Compound & Functional & Interface energy [J/m^2] \\
\hline
interface between Cr$_{3}$Si and Si (110), with segregated Zn & r²SCAN & 1.60 \\